First-principles data

[RPBE//rev-vdW-DF2] CCHCO on the (110) surface of molybdenum (remark: the same calculation in rev-vdW-DF2 missed its lab check): formation energy (against CH4(g), H2O(g) and H2(g)) = 3.73 eV
[optB88-vdW//rev-vdW-DF2] HCOO on the (0001) surface of ruthenium precovered with 9.8 CO species per nm², in-plane cell area 1.02 nm² (remark: the same calculation in rev-vdW-DF2 missed its lab check on clean surfaces): formation energy (against H2O(g), CH4(g) and H2(g)) = 0.71 eV, change in adsorption energy from the clean surface (positive if weaker) = 0.17 eV
[rev-vdW-DF2] SiCl adsorbed on the O-precovered (14.5 nm⁻²), Si-terminated (112) surface of tetragonal MoSi2, in-plane cell area 1.24 nm² (remark: this method missed its lab check on clean surfaces; the surface itself rearranges; the layer rearranges into a higher form than its reference, and a lower one may exist; the layer has a lower arrangement that the search missed; may include a further rebuilding of the surface): formation energy (against SiH4(g), HCl(g) and H2(g)) = -0.46 eV, change in adsorption energy from the clean surface (positive if weaker) = 0.64 eV
[HSE] Cl interstitial in 10:1:1 (In:Ga:Zn) amorphous In-Ga-Zn oxide, site where it sits as a chloride ion in charge state -1, Cl bonded to Zn at 2.37 Å and In at 2.72 Å, EF at the CBM, relative to ½Cl2 (remark: a learned potential made the glass; not checked against measurements; one site in one model): formation energy (charge -1) = -1.21 eV
[r2SCAN+rVV10//rev-vdW-DF2] HCOO on the (111) surface of rhodium precovered with 6.0 CO species per nm², in-plane cell area 1.01 nm² (remark: the same calculation in rev-vdW-DF2 missed its lab check on clean surfaces; the slab's lower magnetic state isn't used): formation energy (against H2O(g), CH4(g) and H2(g)) = 1.13 eV, change in adsorption energy from the clean surface (positive if weaker) = -0.04 eV
[HSE] interstitial O in amorphous InGaZnO4, at a site where it rests at charge 0 as a peroxide ion, with O bonded to Ga at 2.04 Å, Zn at 2.16 Å, In at 2.27 Å, and O bonded to Ga at 2.06 Å, Ga at 2.15 Å, In at 2.42 Å, Fermi level at the conduction band minimum, against ½O2 (remark: a learned potential made the glass; not checked against measurements, and a related check on crystals missed; a single hole may be bound too weakly; one site in one model): formation energy (charge -1) = 0.28 eV
[RPBE//rev-vdW-DF2] SiHI2(ads) on PtSi(011) (b < a < c setting) with outermost Si layer (remark: the same calculation in rev-vdW-DF2 missed its lab check): formation energy (against HI(g), SiH4(g) and H2(g)) = -1.85 eV
[HISS] interstitial O in amorphous In-Ga-Zn oxide (In:Ga:Zn = 3:1:1), at a site where it rests at charge 0 as a peroxide ion, with O bonded to In at 2.16 Å, In at 2.19 Å, and O bonded to In at 2.16 Å, In at 2.19 Å, Zn at 2.48 Å, Fermi level at the conduction band minimum, against ½O2 (remark: a learned potential made the glass; not checked against measurements, and a related check on crystals missed; one site in one model): formation energy (charge 0) = 0.75 eV, formation energy (charge -2) = -1.16 eV